Computed values

LAK on r²SCAN geometries gives Ga-doped Ge (Fd-3m, 2.0×10²⁰ cm⁻³, 0.463 at.% substitutional Ga) (periodically doped with neutral impurities, r2SCAN cell parameters from before doping, excluding SOC, CB edge read at the L point) (remark: the same calculation in HSE06 missed its lab check) a calculated change in the band gap on doping (between the host-like band edges) of -0.015 eV.